Computed values

In-Zn-O in the amorphous phase (In:Zn at. ratio 1:3), Zn atom (bonded to 5 O; 3.81 Å from the defect) at interstitial H (charge -1; as H on metal; nearest metals Zn at 1.6 Å, In at 1.9 Å, Zn at 2.7 Å, Zn at 3.0 Å and Zn at 3.1 Å) by LAK on r2SCAN geometries (remark: such values missed their lab check; a learned potential made the glass; usually not the lowest form at this charge) -> QCC C_Q for Zn-67 7.1 MHz
Ga-Zn-O in the amorphous phase (Ga:Zn at. ratio 1:2), Zn atom (bonded to 4 O; 3.61 Å from the defect) (the higher in coupling of 2 such) at an O vacancy holding two H (charge 0; as two H on metals; the missing O was bonded to 2 Ga and 1 Zn; nearest metals Zn at 1.7 Å, Ga at 2.3 Å, Ga at 2.3 Å, Zn at 3.4 Å and Ga at 3.4 Å) by DFT-r2SCAN (remark: such values missed their lab check; a learned potential made the glass) -> QCC C_Q for Zn-67 26.8 MHz, asymmetry parameter of the nuclear quadrupole interaction 0.11
Ga-Zn-O in the amorphous phase (Ga:Zn at. ratio 1:1), Zn atom (bonded to 4 O; 3.82 Å from the defect) at an O vacancy holding one H (charge -1; as H on metal; the missing O was bonded to 2 Ga and 1 Zn; nearest metals Zn at 1.7 Å, Ga at 1.7 Å, Ga at 2.1 Å, Zn at 3.4 Å and Ga at 3.5 Å) by DFT-r2SCAN (remark: such values missed their lab check; a learned potential made the glass; metals trap two of the electrons) -> QCC C_Q for Zn-67 26.6 MHz, asymmetry parameter of the nuclear quadrupole interaction 0.50
In-Zn-O in the amorphous phase (In:Zn at. ratio 1:2), Zn atom (bonded to 4 O; 3.96 Å from the defect) at interstitial H (charge +1; as a hydroxyl; nearest metals In at 2.5 Å, In at 2.5 Å, In at 2.6 Å, In at 2.7 Å and In at 3.5 Å) by DFT-r2SCAN (remark: such values missed their lab check; a learned potential made the glass; includes a lasting rearrangement of the glass; the sign means little, as η is near 1) -> QCC C_Q for Zn-67 -20.4 MHz, asymmetry parameter of the nuclear quadrupole interaction 0.90
Ga-Zn-O in the amorphous phase (Ga:Zn at. ratio 2:1), Zn atom (bonded to 4 O at 1.86 to 2.10 Å), non-defective cell, melt-quench realization 3 by r2SCAN with semicore states (remark: such values missed their lab check; a learned potential made the glass) -> QCC C_Q for Zn-67 -31.4 MHz
Ga-Zn-O in the amorphous phase (Ga:Zn at. ratio 1:5), Zn atom (bonded to 3 O; 3.47 Å from the defect) at interstitial H (charge -1; as H on metal; nearest metals Zn at 1.7 Å, Zn at 1.8 Å, Zn at 2.8 Å, Zn at 3.3 Å and Zn at 3.4 Å) by DFT-r2SCAN (remark: such values missed their lab check; a learned potential made the glass; usually not the lowest form at this charge) -> QCC C_Q for Zn-67 48.2 MHz, asymmetry parameter of the nuclear quadrupole interaction 0.17
In-Zn-O in the amorphous phase (In:Zn at. ratio 1:5), Zn atom (bonded to 4 O at 1.92 to 2.00 Å) (the highest in coupling of 3 such), non-defective cell, melt-quench realization 6 by r2SCAN with semicore states (remark: such values missed their lab check; a learned potential made the glass) -> QCC C_Q for Zn-67 -9.0 MHz
In-Zn-O in the amorphous phase (In:Zn at. ratio 1:1), Zn atom (bonded to 4 O; 3.25 Å from the defect) at interstitial H (charge +1; as a hydroxyl; nearest metals In at 2.6 Å, In at 2.7 Å, In at 2.8 Å, Zn at 3.0 Å and In at 3.1 Å) by LAK on r2SCAN geometries (remark: such values missed their lab check; a learned potential made the glass; the sign means little, as η is near 1) -> QCC C_Q for Zn-67 27.8 MHz
amorphous In-Ga-Zn-O (In:Ga:Zn = 1:3:6), Zn atom (bonded to 4 O at 1.90 to 2.32 Å), non-defective cell, melt-quench realization 8 by LAK on r2SCAN geometries (remark: such values missed their lab check; a learned potential made the glass; the sign means little, as η is near 1) -> QCC C_Q for Zn-67 31.8 MHz
amorphous In-Ga-Zn-O (In:Ga:Zn = 10:1:1), Zn atom (bonded to 4 O; 3.82 Å from the defect) at an O vacancy (charge 0; the missing O was bonded to 3 In and 1 Ga; nearest metals Ga at 1.5 Å, In at 2.2 Å, In at 2.2 Å, In at 2.8 Å and In at 3.6 Å) by LAK on r2SCAN geometries (remark: such values missed their lab check; a learned potential made the glass; the structure isn't a minimum in HSE06; includes a lasting rearrangement of the glass) -> QCC C_Q for Zn-67 26.3 MHz
amorphous In-Ga-Zn-O (In:Ga:Zn = 3:1:2), Zn atom (neighbours O at 1.88, 1.92 and 1.94 Å; H at 1.85 Å; nearest metal Ga at 2.88 Å; 1.85 Å from the defect) at an O vacancy holding one H (charge +1; as H on metal; the missing O was bonded to 1 In and 2 Zn; nearest metals Zn at 1.9 Å, Zn at 2.0 Å, In at 2.1 Å, In at 3.3 Å and Ga at 3.4 Å) by DFT-r2SCAN (remark: such values missed their lab check; a learned potential made the glass; the sign means little, as η is near 1) -> QCC C_Q for Zn-67 24.0 MHz, asymmetry parameter of the nuclear quadrupole interaction 0.89
In-Zn-O in the amorphous phase (In:Zn at. ratio 2:1), Zn atom (bonded to 4 O at 1.94 to 2.14 Å), non-defective cell, melt-quench realization 5 by LAK on r2SCAN geometries (remark: such values missed their lab check; a learned potential made the glass) -> QCC C_Q for Zn-67 32.6 MHz
amorphous In-Ga-Zn-O (In:Ga:Zn = 2:1:2), Zn atom (bonded to 4 O at 1.98 to 2.11 Å), non-defective cell, melt-quench realization 6 by r2SCAN with semicore states (remark: such values missed their lab check; a learned potential made the glass) -> QCC C_Q for Zn-67 27.1 MHz
Ga-Zn-O in the amorphous phase (Ga:Zn at. ratio 5:1), Zn atom (neighbours O at 1.92, 1.92 and 1.96 Å; H at 1.62 Å; nearest metal Ga at 2.85 Å; 1.62 Å from the defect) at interstitial H (charge -1; as H on metal; nearest metals Zn at 1.6 Å, Ga at 1.8 Å, Ga at 2.7 Å, Ga at 2.8 Å and Ga at 2.8 Å) by HSE06 on r2SCAN geometries (remark: such values missed their lab check; a learned potential made the glass; usually not the lowest form at this charge; the sign means little, as η is near 1) -> QCC C_Q for Zn-67 -9.4 MHz, asymmetry parameter of the nuclear quadrupole interaction 0.84
a-InGaZnO4 obtained at a quenching rate of 270 K ps⁻¹, Zn atom (bonded to 4 O; 3.61 Å from the defect) at an O vacancy with one H 3.5 Å away (charge -1; as H on metal; the missing O was bonded to 1 In and 3 Zn; the metals nearest to the vacant site are In at 1.6 Å, In at 1.8 Å, Zn at 2.0 Å, Zn at 3.6 Å and In at 3.9 Å) by LAK on r2SCAN geometries (remark: such values missed their lab check; a learned potential made the glass; metals trap two of the electrons, and in HSE06 such forms are almost never as stable as charge +1; includes a lasting rearrangement of the glass) -> QCC C_Q for Zn-67 42.5 MHz
amorphous In-Ga-Zn-O (In:Ga:Zn = 2:1:3), Zn atom (bonded to 4 O; 3.58 Å from the defect) at an O vacancy holding one H (charge +1; as H on metal; the missing O was bonded to 2 In and 2 Zn; nearest metals Zn at 1.8 Å, In at 2.0 Å, In at 2.5 Å, Zn at 2.7 Å and In at 3.5 Å) by HSE06 on r2SCAN geometries (remark: such values missed their lab check; a learned potential made the glass) -> QCC C_Q for Zn-67 21.0 MHz